Simulation summary

[PET-OMat-S (machine-learned potential)] ordered YAgTe0.5S1.5 (Cm): transverse speed of sound in a polycrystal = 2.170 km/s, elastic Debye temperature = 250.9 K
[MACE-MPA-0 (machine-learned potential)] NaLi2Sc6Nb3N12 (Fmm2): transverse speed of sound in a polycrystal = 4.915 km/s, elastic Debye temperature = 722.2 K